First-principles data

Q: What does r²SCAN give for N_{O} in monoclinic indium gallium zinc oxide (space group P2/m, no. 10) (ordered-cation cell, O site, neighbours 2 Ga + 2 Zn, d_avg = 1.99 Å, M = 2 μB (q = +1), M = 1 μB (q = 0), metastable at q = 0) (remark: one charge is never the lowest (negative U); such values missed their lab check)?
A: The energy of the effective phonon mode at charge +1, 1D configuration coordinate for the +1/0 transition is 29 meV, the reorganisation energy λ for q = 0, starting at the q = +1 equilibrium geometry is 0.60 eV, the Huang–Rhys factor for lattice relaxation after the charge-state change +1 → 0, evaluated in charge state 0 is 14, the energy of the effective phonon mode at charge 0, 1D configuration coordinate for the +1/0 transition is 32 meV and the emission bandwidth at 0 K for electron capture by a center of charge +1 is 0.41 eV.

Task: estimate the ωB97M-V//ωB97X-D3(BJ) result for the gas-phase dissociative electron attachment e⁻ + TaFCl → TaF + Cl⁻ (remark: not checked against measurements; a ground state's spin is unsure).
Answer: thermodynamic energy threshold E_thr at 0 K 1.23 eV

Task: estimate the r²SCAN+rVV10//rev-vdW-DF2 result for the reaction Zr(CH3)(Cp)* → Zr(Cp)* + CH3* on Si-terminated ZrSi2(021) (axes c < a < b) (remark: this method puts whole depositions too far uphill).
Answer: reaction energy with each species adsorbed separately -1.22 eV

Q: What does r²SCAN+rVV10 give for a 5-atom Sn cluster on α-cristobalite SiO2(101) with 4.9 F per nm² (lowest form found, unreacted with the surface) (remark: this method missed its lab check)?
A: The energy gain per atom on clustering of isolated adatoms (positive if clustering is favorable) is 2.27 eV, the energy required to detach a single atom from the cluster onto the bare surface as an isolated adatom is 3.00 eV, the binding energy per atom relative to free atoms (positive = bound) is 2.57 eV and the energy to split into supported clusters of 3 and 2 atoms is 3.98 eV.

Q: What does HSE06 give for Ba_{Si} in zinc blende GeSi (space group F-43m, no. 216) (remark: not converged with the cell's size; a charge may not be stable)?
A: The ZPL for capture of a valence-band hole (initial charge state -1) is 0.73 eV.

Task: estimate the transition-state theory on PBE0-D3(BJ) result for the gas-phase reaction Ga(NEt2) → Ga(NHEt) + C2H4 (remark: not checked against measurements; a lower saddle may have been missed).
Answer: log10 k_uni (s⁻¹) in the high-pressure limit at 200 °C -16.1, log10 k_uni (s⁻¹) in the high-pressure limit at 300 °C -10.9 and log10 k_uni (s⁻¹) in the high-pressure limit at 400 °C -7.3

Q: What does PBE0-D3(BJ)//ωB97X-D3(BJ) give for the gas-phase oxidative addition MoI4 + SiH4 → MoH(SiH3)I4 (remark: the same calculation in ωB97M-V missed its lab check on transition metals' reaction enthalpies; a species has a lower, rearranged form)?
A: The 298 K reaction enthalpy is 130.7 kJ mol⁻¹.

Task: estimate the r²SCAN result for rock salt GaN with Ca on 4.17% of the cation sites and Nb on 2.08% of the cation sites (stress-free, one quasi-random Ga45Ca2NbN48 cell) (remark: the same calculation in r2SCAN+rVV10 missed its lab check).
Answer: relative energy with respect to the wurtzite phase 824.4 meV per formula unit

Task: estimate the r²SCAN+rVV10//rev-vdW-DF2 result for the reaction 2 RuCl4(g) + 7/3 Si3H8(g) → Ru2Si3(s) + 4 SiCl2(g) + 28/3 H2(g) (remark: this method missed its lab check, putting depositions too far uphill).
Answer: reaction energy from total electronic energies -7.48 eV, reaction Gibbs energy at 200 °C with all gaseous species at partial pressures of 1 bar -12.71 eV, reaction Gibbs energy at 300 °C with all gaseous species at partial pressures of 1 bar -13.68 eV and reaction Gibbs energy at 400 °C with all gaseous species at partial pressures of 1 bar -14.66 eV

Task: estimate the PBEsol ΔSCF on r²SCAN+rVV10 geometries result for an O atom (bonded to C and Si, and to Ti of the surface) of intact adsorbed SiMe3(OEt) on clean (100) surface of TiN (adsorbate coverage of 0.86 per nm²) (remark: not checked against measurements; the hole is probably overscreened in this small cell).
Answer: core-level O 1s binding-energy shift (relative to O bonded to C and Si in gaseous SiMe3(OEt), after adding the adsorbate-free surface's work function) -0.62 eV

Task: estimate the scalar-relativistic Hartree-Fock result for an isolated pair of neutral Ti and Hg atoms (lowest electronic state found, relative to the separate atoms) (remark: not checked against measurements).
Answer: interaction energy at a separation of 0.7 Å 744.6 eV, interaction energy at a separation of 0.8 Å 441.0 eV, interaction energy at a separation of 0.9 Å 272.7 eV, interaction energy at a separation of 1 Å 174.8 eV, interaction energy at a separation of 1.1 Å 114.9 eV and interaction energy at a separation of 1.2 Å 77.20 eV

Task: estimate the r²SCAN+rVV10 result for the band of the symmetric Si-C stretch of CH3 bonded to Si (mixed with the motion of the slab's own bonds; one mode per cell) at the reacting site after the step SiMe3(NMe2) → SiMe3* + NMe2* on bare α-Al2O3(0001) (1.4 nm² cell) (remark: not checked against measurements; the product may have lower forms).
Answer: IR intensity per cell with the field normal to the surface 5.1 km/mol

Task: estimate the transition-state theory on optB88-vdW//r²SCAN+rVV10 result for the reaction [C2H4O]H* + MoO2Cl2 → [C2H4O]MoO2Cl* + HCl at a full inhibitor layer of ethanol (bound by EtOH → C2H5O* + ½ H2; 4.2 per nm²) on clean platinum (111) surface (cell footprint 1.67 nm², gas pressure set to 10 Pa) (remark: not checked against measurements; an unconfirmed saddle; the reference layer relaxed to a lower form; the separated products may be too high; with estimated vibrations).
Answer: log10 of the net rate per site in s⁻¹ at 250 °C, ignoring competing reactions 0.6, log10 of the net rate per site in s⁻¹ at 400 °C, ignoring competing reactions 0.5 and log10 of the net rate per site in s⁻¹ at 550 °C, ignoring competing reactions 0.5

Q: What does RPBE//rev-vdW-DF2 give for CH3 on the (110) surface of molybdenum precovered with 7.1 fluorine atoms per nm² (1.12 nm² surface supercell) (remark: the same calculation in rev-vdW-DF2 missed its lab check on clean surfaces; the layer rearranges into a higher form than its reference, and a lower one may exist)?
A: The E_ads (negative if bound) is -1.39 eV and the shift in adsorption energy vs. the clean surface (positive if weaker) is 0.65 eV.

Q: What does r²SCAN give for Va_{Si} in orthorhombic scandium monosilicide (space group Cmcm, no. 63) (remark: not checked against measurements; a lower path may exist)?
A: The pressure derivative of the migration enthalpy, ∂Hm/∂p, for hops along b is 15.8 Å^3, the harmonic transition state theory (hTST) attempt frequency for jumps along b is 21 THz and the unstable-mode frequency (magnitude) at the saddle point for diffusion along the b axis is 2.1 THz.

Q: What does HSE06 ΔSCF give for the mean line of the regular O atoms inside the amorphous HfO2 in a stack of amorphous HfO2 on amorphous In2O3 (remark: one small model of the interface; includes this model's interface dipole)?
A: The XPS binding energy of O 1s from the valence-band edge of amorphous In2O3, with single-line calibration to experiment is 527.63 eV.